Simulation summary

Within r2SCAN+rVV10, ordered VTe0.5Se1.5 (Pm) is found to have a saturation magnetic polarisation Js of 0.22 T and a spin polarisation at the Fermi level of 54 %. Within r2SCAN, TlCoPaS3 (Cmcm) is found to have a saturation magnetic polarisation Js of 0.083 T and a spin polarisation at the Fermi level of -100 %. Within r2SCAN, Tl4Cu3F10 (I4/mmm) is found to have a saturation magnetic polarisation Js of 0.14 T and a spin polarisation at the Fermi level of -100 %. Ba2InO4 (I4/mmm) was studied in r2SCAN, where its saturation magnetic polarisation Js equals 0.098 T and its spin polarisation at the Fermi level equals -100 %. Within r2SCAN+rVV10, K3YU2Te6 (C2/m) is found to have a saturation magnetic polarisation Js of 0.16 T. RbNaAlF6 (P312) was studied in r2SCAN, where its saturation magnetic polarisation Js equals 0.075 T and its spin polarisation at the Fermi level equals -100 %. Within r2SCAN, Na2CuZnF8 (Cmmm) is found to have a saturation magnetic polarisation Js of 0.078 T and a spin polarisation at the Fermi level of 100 %. TaMnNi2 (P4/mmm) was studied in r2SCAN, where its saturation magnetic polarisation Js equals 0.44 T and its spin polarisation at the Fermi level equals -91 %. Ba2MgFeO6 (Fm-3m) was studied in r2SCAN+U, where its saturation magnetic polarisation Js equals 0.37 T and its spin polarisation at the Fermi level equals -100 %. Within r2SCAN+rVV10, Ba2Ca2Sb2F (I4/mmm) is found to have a saturation magnetic polarisation Js of 0.053 T and a spin polarisation at the Fermi level of 91 %. Within r2SCAN+U, CuFe(PO4)2 (R3) is found to have a saturation magnetic polarisation Js of 0.083 T. MnNpF6 (Fm-3m) was studied in r2SCAN+U, where its saturation magnetic polarisation Js equals 0.60 T.